We ran PBEsol on rescaled r2SCAN geometries on a pair of substitutional W and Cl atoms on the Cu sublattice of Cu (Fm-3m, no. 225) (108-site supercell, 4.55 Å apart, on lattice sites 4.37 Å apart, sharing 2 host neighbours) (remark: the same calculation in r2SCAN missed its lab check on indium's pairs in Cu and Ag) and found that its binding energy (positive for attraction) is 0.101 eV.